Task: estimate the r²SCAN on r²SCAN+rVV10 geometries result for a C atom (in C3H9Si; bonded to 3 H and Si; one of 3 alike) of reacted SiMe3Cl (split into C3H9Si (on O) and Cl (on Zn)) on bare amorphous InGaZnO₄ substrate (at a coverage of 0.86/nm²) (remark: one small patch, and a learned potential made the glass; other products may be lower).
Answer: net Bader charge of the carbon atom in the ground state -0.77 e, Bader charge on C in the core-hole state, including the charge of the hole -1.42 e, increase in the adsorbate's Bader electron population with the core hole (an overestimate of the charge transfer) 0.11 and initial-state ΔBE(C 1s) range across like atoms (max − min) 0.21 eV